With r2SCAN, we obtain for Ti4MnAl3 in P4/mmm, no. 123 a shear modulus of elasticity of 58 GPa and an E of 148 GPa.

Calculations on CaCoSi in P4/nmm, no. 129 with r2SCAN yield a shear modulus of elasticity of 46 GPa and an E of 112 GPa.

Calculations on gamma-FeSi2 with r2SCAN yield a shear modulus of elasticity of 37 GPa and an E of 104 GPa. As measured, FeSi2 (Cmce) has a Young's modulus of 205 GPa.

With r2SCAN, we obtain for LiCa3IrO6 in R-3c, no. 167 a shear modulus of elasticity of 57 GPa and an E of 146 GPa.

Calculations on Ga3MoO6 in R-3, no. 148 with r²SCAN+U yield a shear modulus of elasticity of 92 GPa and an E of 243 GPa.

With r2SCAN, we obtain for beta-Ti3Au a shear modulus of elasticity of 77 GPa and an E of 196 GPa.

Calculations on SrGa2GeSiO8 in P21/c, no. 14 with r2SCAN yield a shear modulus of elasticity of 32 GPa and an E of 82 GPa.

With r²SCAN+rVV10, we obtain for BaZnSi3 in Pnma, no. 62 a shear modulus of elasticity of 46 GPa and an E of 112 GPa.